Simulation summary

| Formula | System | Method | Remark | Result |
|---|---|---|---|---|
| bare β-Si3N4(0001) | etch step *NH2 + *NH → *N + NH3(g) (NH3 forming from NH2 and a neighbouring NH; once the site has reacted with 3 HF), 1.50 nm² cell | rev-vdW-DF2//r2SCAN+rVV10 | not checked against measurements; the initial surface may have a lower form; the surface is metastable, as it has a lower form | reaction energy with the separated products as the final state 1.92 eV; reaction energy excluding product desorption -0.24 eV |
| methylated a-SiO2 (SiOCH model) with 2.8 Si-CH3 and 1.4 OH per nm² | reaction C-H* + RuO4 → C-(RuO4·H)* at a full inhibitor layer of HCOOH (bound by HCOOH + OH* → CHO2* + H2O; 1.4 per nm²), 1.45 nm² supercell | ωB97M-V//r2SCAN+rVV10 | not checked against measurements; one patch of a glass that a learned potential made; the slab may have a lower form | reaction energy to the adsorbed products, relative to the separated reactants -2.41 eV |
| I atom transfer from adsorbed AlCl2I to the Al-terminated Al3Ti(110) surface, leaving AlCl2* | - | RPBE//rev-vdW-DF2 | this method puts whole depositions too far uphill | surface reaction energy ΔE, each adsorbate in its own cell -0.04 eV |
| hydroxylated m-ZrO2(-111) with 4.5 bridging OH/nm² | reaction [C5H7O2]* + MoCl5 → Cl* + [C5H7O2]MoCl4* at a full inhibitor layer of acetylacetone (enol) (bound by Hacac + OH* → C5H7O2* + H2O; 3.0 per nm²), less one molecule per cell,, 1.33 nm² supercell | r2SCAN+rVV10 | not checked against measurements; other bonds change too; the reference layer relaxed to a lower form | reaction energy to the adsorbed products, relative to the separated reactants -0.07 eV |
| Si(100)-(2×1), with one H on each dimer atom | reaction Si-H* + Hf(MeCp)2Me(OMe) → Si-Me* + HfH(MeCp)2(OMe) (Hf(MeCp)2Me(OMe) = methoxo(methyl)bis(methylcyclopentadienyl)hafnium), 1.18 nm² cell | HSE06-D3(BJ)//r2SCAN+rVV10 | not checked against measurements | reaction energy to the adsorbed products, relative to the separated reactants -1.04 eV; energy of the separated products relative to the separated reactants -0.32 eV; gaseous product desorption energy 0.72 eV |
| dissociation of adsorbed SiBr2(CH3)2 into adsorbed SiBr(CH3)2 and Br on Mo(110) | - | optB88-vdW//rev-vdW-DF2 | not checked against measurements | surface reaction energy ΔE, each adsorbate in its own cell -0.19 eV |
| reaction SiH* → H* + Si* on Mo/Si-terminated tetragonal MoSi2(110) | - | rev-vdW-DF2 | not checked against measurements | surface reaction energy ΔE, each adsorbate in its own cell -0.04 eV |
| amorphous WO3 slab with a surface OH density of 4.1 per nm², modeling the native oxide on tungsten | reaction [C2H5O]* + MoO2Cl2 → Cl* + [C2H5O]MoO2Cl at a full inhibitor layer of ethanol (bound by EtOH + OH* → C2H5O* + H2O; 3.4 per nm²), 1.46 nm² supercell | rev-vdW-DF2//r2SCAN+rVV10 | not checked against measurements; one patch of a glass that a learned potential made | energy of the separated products relative to the separated reactants 1.50 eV |
| reaction Ru(cyclo[C(CHCH3)CHCHCHCH])(EtCp)* → Ru(EtCp)* + cyclo[C(CHCH3)CHCHCHCH]* on Ru(0001) | - | optB88-vdW//rev-vdW-DF2 | this method puts whole depositions too far uphill | surface reaction energy ΔE, each adsorbate in its own cell -0.93 eV |
| the reaction SiH2I2* → SiH2I* + I* on Si-terminated NiSi2(111) | - | rev-vdW-DF2 | not checked against measurements | surface reaction energy ΔE, each adsorbate in its own cell -1.08 eV |
| the reaction SiFI2* → SiI2* + F* on Si-terminated C54-TiSi2(111) | - | rev-vdW-DF2 | not checked against measurements | surface reaction energy ΔE, each adsorbate in its own cell 0.25 eV |
| BN* dissociation to B* and N* on the Al/Ni-terminated NiAl(110) surface | - | optB88-vdW//rev-vdW-DF2 | not checked against measurements | surface reaction energy ΔE, each adsorbate in its own cell 0.70 eV |
| Cl-loss step TiNCl(a) → TiN(a) + Cl(a) on the N/Ti-terminated TiN(100) slab | - | optB88-vdW//rev-vdW-DF2 | this method puts whole depositions too far uphill | surface reaction energy ΔE, each adsorbate in its own cell 1.04 eV |
| conversion of Ta(NH3)Cl5* to Ta(HCl)(NH2)Cl4* on N-terminated ε-TaN(10-11) | - | rev-vdW-DF2 | this method puts whole depositions too far uphill | surface reaction energy ΔE, each adsorbate in its own cell 3.08 eV |
| Co(CO)2(NO)* → Co(CO)2* + NO* on Co/Si-terminated CoSi(100) | - | RPBE//rev-vdW-DF2 | this method puts whole depositions too far uphill | surface reaction energy ΔE, each adsorbate in its own cell -0.14 eV |
| the reaction PH3* → PH2* + H* on Mo/N-terminated β-Mo2N(001) | - | RPBE//rev-vdW-DF2 | not checked against measurements | surface reaction energy ΔE, each adsorbate in its own cell -0.74 eV |
| the reaction CH3C* → CH3* + C* on Sc/Si-terminated ScSi(010) (axes c < a < b) | - | rev-vdW-DF2 | not checked against measurements; the program warned about an electronic state | surface reaction energy ΔE, each adsorbate in its own cell 0.41 eV |
| the reaction MoCl4* + SiI3* → MoCl3* + SiClI3* on Si-terminated Mo3Si(110) | - | RPBE//rev-vdW-DF2 | this method puts whole depositions too far uphill | surface reaction energy ΔE, each adsorbate in its own cell -0.10 eV |
| amorphous Si2N2O with 1.7 NH2, 3.4 OH and 3.4 NH per nm² | reaction O-H* + PCl3 → O-PCl2* + HCl, 1.18 nm² cell | optB88-vdW//r2SCAN+rVV10 | not checked against measurements; its edge-sharing tetrahedra may be unusually reactive; one patch of a glass that a learned potential made; the slab has a lower form | energy of the separated products relative to the separated reactants -0.41 eV; overall reaction energy, separated reactants to separated products (annealed surface) -0.52 eV |
| decomposition of adsorbed CHCCHCHC to adsorbed CCHCHC and adsorbed CH on the Rh(111) surface | - | RPBE//rev-vdW-DF2 | not checked against measurements | surface reaction energy ΔE, each adsorbate in its own cell -0.22 eV |
| Si0.5Ge0.5(100)-(2×1) slab with one H adsorbed on each atom of the surface dimers | reaction Si-H* + GeH4 → Si-GeH3* + H2, 1.22 nm² supercell | rev-vdW-DF2//r2SCAN+rVV10 | not checked against measurements; one random arrangement of the alloy; other bonds change too | reaction energy to the adsorbed products, relative to the separated reactants -0.37 eV; energy of the separated products relative to the separated reactants -0.34 eV; gaseous product desorption energy 0.03 eV |
| amorphous H12Si108 (a-Si:H, 10 at.% H) | reaction Si-H + H2O → Si-OH + H2 of one molecule with one Si-H bond, at one 1.5 Å bond picked for a low transition state, with the attacked Si bonded to H at 1.50, Si at 2.32, Si at 2.37 and Si at 2.38 Å, and the leaving H to 1 Si | r2SCAN+rVV10 | this method missed its lab check on reaction energies; a learned potential made the glass; some cells of the glass have a lower form | reaction energy (relative to the gas-phase molecule and pristine glass, by-product in the gas phase, negative if exothermic) -0.67 eV |
| wurtzite CoO(0001) with 5.7 bridging OH per nm² (a model of cobalt's native oxide) | reaction O-H* + Ru(EtCp)2 → O-Ru(EtCp)* + EtCpH (Ru(EtCp)2 = bis(ethylcyclopentadienyl)ruthenium) at a full inhibitor layer of acetic acid (bound by AcOH + OH* → C2H3O2* + H2O; 5.7 per nm²), less one molecule per cell,, 1.40 nm² cell | r2SCAN+rVV10 | not checked against measurements | reaction energy to the adsorbed products, relative to the separated reactants 1.06 eV; energy of the separated products relative to the separated reactants 1.84 eV |
| non-crystalline Al2O3 with 7.2 surface OH groups per square nanometer | reaction C4H11O3Si* + H* → C4H10 + H2O3Si* at a full inhibitor layer of butyltrihydroxysilane (bound by Si(nBu)(OH)3 + OH* → SiC4H11O3* + H2O; 3.6 per nm²), 1.11 nm² supercell | r2SCAN+rVV10 | this method missed its lab check on layers' densities and losses; one patch of a glass that a learned potential made; the slab has a lower form | energy change of reaction, with the products still adsorbed -0.43 eV; overall reaction energy to the desorbed, non-interacting products -0.05 eV; gaseous product desorption energy 0.38 eV |